Computed values

[r²SCAN+U] Na4PuO4(OH)3·2H2O in No. 2: net magnetization = 0.051 T